amorphous InGaZnO4 (cooled at 3 K/ps), O atom (bonded to 2 In and 1 Ga; 2.77 Å from the defect) at an O vacancy holding one H (charge +1; as H on metal; the missing O was bonded to 2 In and 1 Ga; nearest metals Ga at 1.8 Å, In at 2.0 Å, In at 2.4 Å, Zn at 3.2 Å and Zn at 3.3 Å); DFT-r2SCAN (remark: such values missed their lab check; a learned potential made the glass); quadrupole coupling C_Q of ¹⁷O: 4.33 MHz; field-gradient asymmetry η: 0.76